[r²SCAN] BaPd2Au (space group R-3m), (10-10) surface, 4.0 Å film: surface energy = 1.0 J/m2
[MS1] AgSbSe3 (space group C2/m), (100) surface, 20.4 Å film (remark: doubtful: it includes the strain energy of another functional's geometry): surface energy = 0.2 J/m2
[LDA] LaO2 (space group C2/m), (010) surface, 8.2 Å film (remark: doubtful: it includes the strain energy of another functional's geometry): surface energy = 1.2 J/m2
[WC] tetragonal CaMgY2 (110) surface (space group P4/mmm, tetragonal), 10.6 Å thick layer (remark: doubtful: it includes the strain energy of another functional's geometry): surface energy = 1.0 J/m2